Calculated properties

## Sr2RhCoSi2 [P-4m2]
vdW-DF3-opt2 results
theoretical band gap: 0.0 eV

## Gd2CN2O2 [P-3m1], +1.5% (0001) biaxial strain, out-of-plane dimension fixed
HSE06 results
theoretical band gap: 4.9 eV

## NiFe2 [Immm], +2% isotropic strain within the (010) plane
PBEsol+DMFT results
theoretical band gap: 0.0 eV

## ZnMnAgAsTe4 [I-4], using the AgLiMnAsTe4 cell parameters
HSE06 results
theoretical band gap: 0.9 eV

## V3Se [I-42m], +3% uniaxial strain along [001]
HSE06 results
theoretical band gap: 0.0 eV

## D03-ordered AlFe3, +2% (111) biaxial strain, out-of-plane dimension fixed
SCAN+rVV10 results
theoretical band gap: 0.0 eV
lab value: unstrained AlFe3 (Fm-3m): band gap 0 eV (metallic, no gap)

## C12H6N2O2S [P21/c], at 2 GPa
rVV10 results
remark: doubtful: the cell isn't fully relaxed
theoretical band gap: 1.7 eV

## AgRu5Nb4 [C2/m]
r²SCAN+rVV10 results
theoretical band gap: 0.0 eV

## FeCoSi [Pnma], at 5 GPa
HISS results
theoretical band gap: 0.0 eV

## Y2SrS3 [P-3m1], P3m1-type order, 33% pairs of dissimilar atoms
r²SCAN+rVV10 results
theoretical band gap: 0.0 eV

## PtNi2Si6 [I4/mmm]
PBEsol results
theoretical band gap: 0.0 eV

## Pd5AuBi4 [Immm], at 2 GPa
PBEsol results
theoretical band gap: 0.0 eV

## V2Ni2O7 [C2/c]
PBEsol0 results
remark: not the ground state
theoretical band gap: 4.0 eV

## Zn3MgSe3Te [R3m]
SOGGA results
theoretical band gap: 0.6 eV

## MgGa2SSe3 [P1], -1% uniaxial strain along [001]
SCAN results
theoretical band gap: 2.6 eV

## InCdLiSe3 [Cm], +1% isotropic strain within the (010) plane
HSEsol results
theoretical band gap: 1.8 eV